Simulation summary

When tetragonal Pd4TiHf2Sb4 in No. 121 is calculated with r2SCAN meta-GGA, the phonon frequency ω of the mode with the highest Raman intensity is 231 cm⁻¹, the strongest Raman peak area as % of total spectral area is 13, the Raman scattering efficiency of the most intense mode is 1300 ×10⁻⁹ per cm per sr, the total Raman scattering efficiency S is 10000 ×10⁻⁹ per cm per sr and the orientationally averaged clamped-ion permittivity is 18.06. We ran HSE06 hybrid DFT on orthorhombic BaSbO4B in No. 62 and found that its electronic part of the relative permittivity (ε_el) is 3.49, its optical index n is 1.87, its birefringence δ is 0.215, its reflectivity below the band gap is 0.092 and its electronic polarizability is 11.7 Å³ per formula unit.